Calculated properties

Cs8In27Sb19 (R3) was studied in r2SCAN+rVV10, where its rigidity modulus equals 19 GPa and its E equals 47 GPa.